formula  space group  theory  computed hydrostatic band-gap deformation potential (∂Eg/∂ ln V) [eV]  band gap pressure coefficient [meV per GPa]  computed volume deformation potential of the minimum direct band gap [eV]
trigonal Li4P2S6  No. 162  r²SCAN  -0.45  11.6  -0.51
tetragonal LiTlCl4  No. 82  r2SCAN+rVV10  2.07  -164.0  2.07